First-principles data

| compound | space group | case | method | calculated band gap [eV] | lab value |
|---|---|---|---|---|---|
| AlAs | - | -1.2% [110] uniaxial strain | DFT-r2SCAN | 1.7 | unstrained AlAs (cubic, F-43m): band gap = 2.16 eV (indirect) |
| 2H-SiC | P63mc | +2% biaxial strain in the (0001) plane | PBE0@PBE | 4.0 | unstrained SiC (2H, P63mc): band gap = 3.3 eV |
| AlBAs2 | P-4m2 | - | revTPSS | 0.7 | - |
| tetragonal BaO2 | - | +4.5% shear deformation between [110] and [001] | HSE06@PBE | 3.9 | - |